{"compound": "Ti3V2Mo", "space_group": "Cmmm, #65", "method": "r2SCAN", "remark": "not the ground state; doubtful: the cell and its end members may not have kept one structure", "E_mix (ref. V5Mo and Ti5Mo, both Cmmm) [meV atom⁻¹]": 98.66}